Calculated properties

compound  system  theory  avg. bond length (stretching bonds) [Å]
α-cristobalite SiO₂(101) slab bearing 4.9 single silanols (≡Si-OH) per square nanometer of surface  band of the O-H stretch of hydrogen-bonded OH bonded to Si (one mode per cell) at the reacting site before the step O-MoCl4* + SiH4 → O-MoHCl3* + SiH3Cl (earlier: MoCl5 binds at O-H and loses Cl as HCl), 1.6 nm² supercell  rev-vdW-DF2  0.981